DFT results

Calculations on Ga6RhRu5 in No. 71 with DFT (r2SCAN) yield a Ga 4p orbital occupancy per atom of 2.0 and a centre of gravity of the occupied Ga 4p states with respect to the Fermi energy of -4.04 eV.

With r2SCAN+rVV10, we obtain for Cs2Na3TlI6 in C2/m a Cs 5p orbital occupancy per atom of 6.0, a mean energy of the filled cesium 5p states measured from the valence band edge of -7.46 eV, a Tl 6s orbital occupancy per atom of 2.0, a mean energy of the filled thallium 6s states measured from the valence band edge of -3.96 eV, a Tl 6p orbital occupancy per atom of 0.9 and an I 5p orbital occupancy per atom of 5.6.

Calculations on ThPbLi2Br8 in No. 2 with r2SCAN+rVV10 yield a Pb 6s orbital occupancy per atom of 2.0, a mean energy of the filled lead 6s states measured from the valence band edge of -6.36 eV, a Pb 6p orbital occupancy per atom of 1.3, a Th 6d orbital occupancy per atom of 2.1, a Th 5f orbital occupancy per atom of 0.6 and a mean energy of the filled thorium 5f states measured from the valence band edge of -1.35 eV.

Calculations on Na2TiSb2S6 in C2/m with DFT (r2SCAN) yield a Ti 3d orbital occupancy per atom of 2.6, a mean energy of the filled titanium 3d states measured from the valence band edge of -3.18 eV, a Sb 5s orbital occupancy per atom of 1.9, a mean energy of the filled antimony 5s states measured from the valence band edge of -8.58 eV, a Sb 5p orbital occupancy per atom of 2.3 and a S 3p orbital occupancy per atom of 4.8.

With DFT (r2SCAN), we obtain for Bi2Ni4Zr2HfSb2 in No. 121 a Bi 6s orbital occupancy per atom of 1.6, a mean energy of the filled bismuth 6s states measured from the valence band edge of -11.26 eV, a Bi 6p orbital occupancy per atom of 3.7, a mean energy of the filled bismuth 6p states measured from the valence band edge of -2.87 eV, a Sb 5s orbital occupancy per atom of 1.5 and a mean energy of the filled antimony 5s states measured from the valence band edge of -10.04 eV.

With DFT (r2SCAN), we obtain for In7Pd2Eu in No. 139 a Eu 5d orbital occupancy per atom of 2.2, a centre of gravity of the occupied Eu 5d states with respect to the Fermi energy of -2.65 eV, a Eu 4f orbital occupancy per atom of 6.8, a centre of gravity of the occupied Eu 4f states with respect to the Fermi energy of -0.47 eV, a Pd 4d orbital occupancy per atom of 9.3 and a centre of gravity of the occupied Pd 4d states with respect to the Fermi energy of -3.39 eV.

With r2SCAN+rVV10, we obtain for Al2TlKI8 in No. 148 an I 5p orbital occupancy per atom of 5.3 and a mean energy of the filled iodine 5p states measured from the valence band edge of -1.35 eV.

With r2SCAN+rVV10, we obtain for ordered InSe0.75S0.25 in No. 31 an In 5s orbital occupancy per atom of 1.4, a mean energy of the filled indium 5s states measured from the valence band edge of -3.84 eV, an In 5p orbital occupancy per atom of 1.3, a Se 4p orbital occupancy per atom of 4.5, a mean energy of the filled selenium 4p states measured from the valence band edge of -2.49 eV and a S 3p orbital occupancy per atom of 4.7.

With DFT (r2SCAN), we obtain for GaFe8Hf3 in No. 160 a Hf 5d orbital occupancy per atom of 3.2, a centre of gravity of the occupied Hf 5d states with respect to the Fermi energy of -2.37 eV, a Fe 3d orbital occupancy per atom of 6.8, a centre of gravity of the occupied Fe 3d states with respect to the Fermi energy of -2.35 eV, a Ga 4s orbital occupancy per atom of 1.2 and a centre of gravity of the occupied Ga 4s states with respect to the Fermi energy of -7.01 eV.

Calculations on ZnCu2La3 in No. 65 with DFT (r2SCAN) yield a Zn 3d orbital occupancy per atom of 9.9 and a centre of gravity of the occupied Zn 3d states with respect to the Fermi energy of -7.20 eV.

With DFT (r2SCAN), we obtain for Ga9Co3Sm2 in No. 63 a Sm 5d orbital occupancy per atom of 2.5, a centre of gravity of the occupied Sm 5d states with respect to the Fermi energy of -2.72 eV, a Co 3d orbital occupancy per atom of 8.0, a centre of gravity of the occupied Co 3d states with respect to the Fermi energy of -1.39 eV, a Ga 4s orbital occupancy per atom of 1.0 and a centre of gravity of the occupied Ga 4s states with respect to the Fermi energy of -6.53 eV.

With DFT (r2SCAN), we obtain for ordered Mg0.5Hg0.5O in No. 166 a Hg 5d orbital occupancy per atom of 9.6, a mean energy of the filled mercury 5d states measured from the valence band edge of -6.63 eV, an O 2p orbital occupancy per atom of 5.3 and a mean energy of the filled oxygen 2p states measured from the valence band edge of -1.93 eV.

With r2SCAN+rVV10, we obtain for PaTlRb2Br8 in No. 10 a Pa 5f orbital occupancy per atom of 1.6, a mean energy of the filled protactinium 5f states measured from the valence band edge of -2.64 eV, a Br 4p orbital occupancy per atom of 5.3 and a mean energy of the filled bromine 4p states measured from the valence band edge of -2.43 eV.

With r2SCAN+U, we obtain for Sr2Fe2P3O12F2 in No. 2 a F 2p orbital occupancy per atom of 5.8 and a mean energy of the filled fluorine 2p states measured from the valence band edge of -2.90 eV.

With DFT (r2SCAN), we obtain for YZr2Ni9 in P4/mmm an Y 4d orbital occupancy per atom of 2.6, a centre of gravity of the occupied Y 4d states with respect to the Fermi energy of -2.63 eV, a Zr 4d orbital occupancy per atom of 3.3, a centre of gravity of the occupied Zr 4d states with respect to the Fermi energy of -2.99 eV, a Ni 3d orbital occupancy per atom of 8.9 and a centre of gravity of the occupied Ni 3d states with respect to the Fermi energy of -1.75 eV.

Calculations on CuLaAsF in No. 129 with DFT (r2SCAN) yield a La 5d orbital occupancy per atom of 1.6, a centre of gravity of the occupied La 5d states with respect to the Fermi energy of -4.35 eV, a La 4f orbital occupancy per atom of 0.2, a centre of gravity of the occupied La 4f states with respect to the Fermi energy of -3.14 eV, a Cu 3d orbital occupancy per atom of 9.7 and a centre of gravity of the occupied Cu 3d states with respect to the Fermi energy of -3.29 eV.

With DFT (r2SCAN), we obtain for La3MgPt2AuIn2 in Amm2 a La 5d orbital occupancy per atom of 2.2, a centre of gravity of the occupied La 5d states with respect to the Fermi energy of -2.40 eV, a La 4f orbital occupancy per atom of 0.2, a centre of gravity of the occupied La 4f states with respect to the Fermi energy of -1.86 eV, a Pt 5d orbital occupancy per atom of 9.0 and a centre of gravity of the occupied Pt 5d states with respect to the Fermi energy of -3.27 eV.

Calculations on ordered Rb0.5Na0.5F in No. 129 with DFT (r2SCAN) yield a Rb 4p orbital occupancy per atom of 6.0, a mean energy of the filled rubidium 4p states measured from the valence band edge of -7.54 eV, a F 2p orbital occupancy per atom of 5.8 and a mean energy of the filled fluorine 2p states measured from the valence band edge of -0.45 eV.

With DFT (r2SCAN), we obtain for Ga4La in No. 74 a La 5d orbital occupancy per atom of 2.4, a centre of gravity of the occupied La 5d states with respect to the Fermi energy of -2.50 eV, a La 4f orbital occupancy per atom of 0.2, a centre of gravity of the occupied La 4f states with respect to the Fermi energy of -1.54 eV, a Ga 4s orbital occupancy per atom of 1.1 and a centre of gravity of the occupied Ga 4s states with respect to the Fermi energy of -5.87 eV.

With DFT (r2SCAN), we obtain for ZrScB24 in No. 166 a Sc 3d orbital occupancy per atom of 1.6, a centre of gravity of the occupied Sc 3d states with respect to the Fermi energy of -3.66 eV, a Zr 4d orbital occupancy per atom of 2.6, a centre of gravity of the occupied Zr 4d states with respect to the Fermi energy of -4.06 eV, a B 2p orbital occupancy per atom of 2.4 and a centre of gravity of the occupied B 2p states with respect to the Fermi energy of -5.54 eV.

With r2SCAN+rVV10, we obtain for C6H17Cl3GeO2P2 in No. 2 a Cl 3p orbital occupancy per atom of 5.5 and a mean energy of the filled chlorine 3p states measured from the valence band edge of -2.17 eV.

With DFT (r2SCAN), we obtain for Sc5Rh3 in Cmmm a Sc 3d orbital occupancy per atom of 1.8, a centre of gravity of the occupied Sc 3d states with respect to the Fermi energy of -2.07 eV, a Rh 4d orbital occupancy per atom of 8.4 and a centre of gravity of the occupied Rh 4d states with respect to the Fermi energy of -2.75 eV.

With DFT (r2SCAN), we obtain for Ga2RhMg3Y3 in No. 189 an Y 4d orbital occupancy per atom of 2.1, a centre of gravity of the occupied Y 4d states with respect to the Fermi energy of -1.53 eV, a Rh 4d orbital occupancy per atom of 8.8, a centre of gravity of the occupied Rh 4d states with respect to the Fermi energy of -2.00 eV, a Ga 4s orbital occupancy per atom of 1.3 and a centre of gravity of the occupied Ga 4s states with respect to the Fermi energy of -6.06 eV.

Calculations on Ga2Y5Sb2 in No. 64 with r2SCAN+rVV10 yield an Y 4d orbital occupancy per atom of 2.0, a centre of gravity of the occupied Y 4d states with respect to the Fermi energy of -2.19 eV, a Ga 4s orbital occupancy per atom of 1.1, a centre of gravity of the occupied Ga 4s states with respect to the Fermi energy of -6.32 eV, a Ga 4p orbital occupancy per atom of 2.6 and a centre of gravity of the occupied Ga 4p states with respect to the Fermi energy of -1.68 eV.